Calculated properties

formula & symmetry & system & functional & remark & E$_{form}$ [eV atom⁻¹] & experiment \\
\hline
orthorhombic ordered Sn$_{0.5}$Si$_{0.5}$O$_{2}$ & C222$_{1}$ & - & PW91 & doubtful: it includes the strain energy of another functional's geometry & -1.86 & - \\
Bi4Se3S3 & P2/m & - & vdW-DF-C09 & - & -0.48 & - \\
InGa2Sb2As & P3m1 & - & PET-OMat-S (machine-learned potential) & - & -0.13 & - \\
orthorhombic ordered Zr$_{1.5}$Ti$_{0.5}$N & Amm2 & - & PET-OMat-S (machine-learned potential) & - & -1.29 & - \\
monoclinic ordered CuInS$_{0.5}$Te$_{0.5}$Se & C2 & - & DFT-PBE & - & -0.41 & - \\
monoclinic titanium tin selenide TiSnSe$_{4}$ & P2/m & - & PBE+D3(BJ) & - & -0.68 & - \\
tetragonal Pd-Au compound PdAu & P4/nmm & - & DFT (LDA) & doubtful: it includes the strain energy of another functional's geometry & 0.01 & - \\
rhombohedral scandium aluminate (ScAlO$_{3}$) & R32 & - & rSCAN & doubtful: it includes the strain energy of another functional's geometry & -3.55 & - \\
rock-salt PbSe & Fm-3m & - & DFT (r2SCAN) & doubtful: it includes the strain energy of another functional's geometry & -0.68 & formation enthalpy -102.9 kJ/mol (298 K) \\
Hf2ZrS6 & C2/m & sheet, 1 layer & PET-OMAD-S+D3(BJ) (machine-learned potential) & - & -1.56 & - \\
Sn4S4Te3Se & - & sheet & SevenNet-l3i5 (machine-learned potential) & - & -0.26 & - \\
monoclinic ordered Mg$_{0.5}$Zn$_{0.5}$H$_{2}$O$_{2}$ & P2/m & - & PBE+D3 & doubtful: it includes the strain energy of another functional's geometry & -1.49 & - \\